First-principles data

1. In6GaBi2 [C2/m], (100)-oriented surface, film thickness 9.2 Å: LDA calculated bandgap energy 0.00 eV
2. BeZn3Se4 [R3m], (11-20) surface, 3.9 Å film: PET-OMat-S (machine-learned potential) surface energy 0.22 J/m2
3. CaMnF6 [R-3], copper substitutional on calcium (Cu_Ca), 1 out of 4: r2SCAN+rVV10 (remark: doubtful) calculated widest band gap in the vicinity of the Fermi level 1.313 eV
4. SnGe10Si [P3m1], neutral Ge vacancy (site 9 of 10), 48-atom cell, from the pure elements: HSE06 (remark: doubtful: it includes the strain energy of another functional's geometry) E_f 2.81 eV